Simulation summary

| compound | case | method | remark | thermodynamic threshold (T = 0 K) [eV] |
|---|---|---|---|---|
| gas-phase EI fragmentation pathway ScH3 + e⁻ → ScH2 + H⁺ + 2e⁻ | - | B2GP-PLYP-D3(BJ)//ωB97X-D3(BJ) | not checked against measurements | 16.52 |
| the gas-phase dissociative ionization e⁻ + HfF(NMe2)3 → HfF(NMe2)2 + NMe2⁺ + 2 e⁻ | - | B2GP-PLYP-D3(BJ)//ωB97X-D3(BJ) | not checked against measurements; a ground state's spin is unsure; the ion is taken intact, though it has a lower isomer | 12.98 |
| gas-phase ion-pair formation e⁻ + P(NMe2)2 → P(NMe2)⁺ + NMe2⁻ + e⁻ | - | PBE0-D3(BJ)//ωB97X-D3(BJ) | not checked against measurements | 9.21 |
| the gas-phase dissociative electron attachment e⁻ + MoOCl(NMe2) → MoOCl + NMe2⁻ | - | r²SCAN-D4//ωB97X-D3(BJ) | not checked against measurements; a ground state's spin is unsure | 2.85 |
| gas-phase dissociative electron attachment e⁻ + AlMe2Br → AlMe2 + Br⁻ | - | r²SCAN-D4//ωB97X-D3(BJ) | not checked against measurements | 1.20 |
| gas-phase dissociative electron attachment e⁻ + SnCl2(NEtMe) → SnCl(NEtMe) + Cl⁻ | - | r²SCAN-D4//ωB97X-D3(BJ) | not checked against measurements | -1.11 |
| the gas-phase dissociative ionization e⁻ + BCl2(NEtMe) → BCl(NEtMe) + Cl⁺ + 2 e⁻ | - | ωB97M-V//ωB97X-D3(BJ) | not checked against measurements | 18.24 |
| gas-phase dissociative ionization e⁻ + SiH3(SiMe3) → SiH2(SiMe3)⁺ + H + 2 e⁻ | - | r²SCAN-D4//ωB97X-D3(BJ) | not checked against measurements | 10.80 |
| gas-phase ion-pair formation e⁻ + Se(OH)(OMe) → Se(OH)⁻ + OCH3⁺ (rearranged) + e⁻ | - | B2GP-PLYP-D3(BJ)//ωB97X-D3(BJ) | not checked against measurements | 7.88 |
| gas-phase dissociative ionization e⁻ + Ta(NtBu)(NEtMe)2 → Ta(NEtMe)2 + NtBu⁺ (rearranged) + 2 e⁻ | - | B2GP-PLYP-D3(BJ)//ωB97X-D3(BJ) | not checked against measurements | 12.15 |
| gas-phase EI fragmentation pathway SiHBrI + e⁻ → SiHI + Br⁺ + 2e⁻ | - | PBE0-D3(BJ)//ωB97X-D3(BJ) | not checked against measurements | 14.58 |
| the gas-phase ion-pair formation e⁻ + InMe2(acac) → InMe2⁺ + acac⁻ + e⁻ | acac: acetylacetonato | PBE0-D3(BJ)//ωB97X-D3(BJ) | not checked against measurements | 7.10 |
| the gas-phase dissociative ionization e⁻ + HfCp(OMe)3 → Hf(OMe)3⁺ + Cp + 2 e⁻ | - | B2GP-PLYP-D3(BJ)//ωB97X-D3(BJ) | not checked against measurements | 10.19 |
| the gas-phase dissociative electron attachment e⁻ + SnMe3(OMe) → SnMe2(OMe) + CH3⁻ | - | r²SCAN-D4//ωB97X-D3(BJ) | not checked against measurements | 2.74 |
| electron-attachment-induced cleavage of vapor-phase SnH2(CO) into neutral SnH(CO) and the atomic hydrogen anion | - | CCSD(T)//ωB97X-D3(BJ) | not checked against measurements | 1.87 |
| gas-phase dissociative electron attachment e⁻ + MgCl(NHtBu) → MgCl + NHtBu⁻ | - | ωB97M-V//ωB97X-D3(BJ) | not checked against measurements | 2.61 |
| gas-phase dissociative ionization e⁻ + GaMe3(AsH3) → GaMe2(AsH3)⁺ + CH3 + 2 e⁻ | - | r²SCAN-D4//ωB97X-D3(BJ) | not checked against measurements | 8.32 |
| the gas-phase dissociative electron attachment e⁻ + ZnHF → ZnH⁻ + F | - | CCSD(T)//ωB97X-D3(BJ) | not checked against measurements | 4.74 |
| gas-phase ion-pair formation e⁻ + ZnMe(hmds) → ZnMe⁺ + hmds⁻ + e⁻ | hmds: bis(trimethylsilyl)amido | PBE0-D3(BJ)//ωB97X-D3(BJ) | not checked against measurements | 8.78 |
| gas-phase ion-pair formation e⁻ + GeCl4(NMe3) → GeCl4⁻ + NMe3⁺ + e⁻ | - | PBE0-D3(BJ)//ωB97X-D3(BJ) | not checked against measurements | 5.82 |
| TiF⁻ + Cl dissociation channel of electron attachment to an isolated TiFCl molecule | - | PBE0-D3(BJ)//ωB97X-D3(BJ) | not checked against measurements | 4.08 |
| gas-phase dissociative electron attachment e⁻ + Zr(NCO)(OMe)3 → Zr(NCO)(OMe)2⁻ + OCH3 | - | r²SCAN-D4//ωB97X-D3(BJ) | not checked against measurements | 4.20 |
| gas-phase dissociative ionization e⁻ + AlCl(OtBu) → Al(OtBu)⁺ + Cl + 2 e⁻ | - | r²SCAN-D4//ωB97X-D3(BJ) | not checked against measurements | 11.53 |
| electron-impact ion-pair formation from gas-phase Ge(NH2)4 yielding Ge(NH2)3⁺ and NH2⁻ | - | PBE0-D3(BJ)//ωB97X-D3(BJ) | not checked against measurements | 9.15 |
| EI fragmentation pathway SbBr + e⁻ → Sb⁺ + Br + 2e⁻ (gas phase) | - | ωB97M-V//ωB97X-D3(BJ) | not checked against measurements; an atom's spin-orbit lowering may be too small | 11.16 |
| the gas-phase dissociative electron attachment e⁻ + CHF2Cl → CHFCl⁻ + F | - | B2GP-PLYP-D3(BJ)//ωB97X-D3(BJ) | not checked against measurements | 3.91 |
| electron-attachment-induced cleavage of vapor-phase Si2F6 into neutral SiF3SiF2 and the atomic fluorine anion | parent molecule: hexafluorodisilane | CCSD(T)//ωB97X-D3(BJ) | not checked against measurements | 3.56 |
| the gas-phase ion-pair formation e⁻ + AuCl(N2) → AuCl⁻ + N2⁺ + e⁻ | - | B2GP-PLYP-D3(BJ)//ωB97X-D3(BJ) | not checked against measurements | 14.72 |
| electron-attachment-induced cleavage of vapor-phase MoBr2 into neutral MoBr and the atomic bromine anion | - | B2GP-PLYP-D3(BJ)//ωB97X-D3(BJ) | not checked against measurements | 0.12 |
| gas-phase dissociative electron attachment e⁻ + GaMe2F → GaMeF + CH3⁻ | - | r²SCAN-D4//ωB97X-D3(BJ) | not checked against measurements | 3.08 |
| e + SeBr(NH2) → NH2 + SeBr+ + 2e (dissociative ionization, gas phase) | - | ωB97M-V//ωB97X-D3(BJ) | not checked against measurements | 11.64 |
| the gas-phase dissociative electron attachment e⁻ + AgCl(NH3) → Ag(NH3)⁻ (as loosely held pieces) + Cl | - | CCSD(T)//ωB97X-D3(BJ) | not checked against measurements | 2.92 |